Formula  Symmetry  Theory  Remark  ΔH_mix relative to CeO2 (Fm-3m) and ZrO2 (Fm-3m) [meV per atom]
CeZr3O8  Pm-3m, No. 221  PBE  doubtful: the cell and its end members may not have kept one structure  33.47